Simulation summary

Ca7BeNb8F48 [P1] / hybrid DFT (HSE06) / calculated energy band gap 0.64 eV